r2SCAN meta-GGA predicts that monoclinic lanthanum orthophosphate has a valence-band separation Ev1 − Ev2 of 0.05 eV. r2SCAN+rVV10 predicts that Ca₃SnBr₈ (R-3m) has a valence-band separation Ev1 − Ev2 of 1.00 eV. r2SCAN+rVV10 predicts that Na₄Ra₃P₄ (Immm) has a valence-band separation Ev1 − Ev2 of 0.01 eV. r2SCAN+rVV10 predicts that Ga₂Po₅ (I4/m) has a valence-band separation Ev1 − Ev2 of 0.14 eV.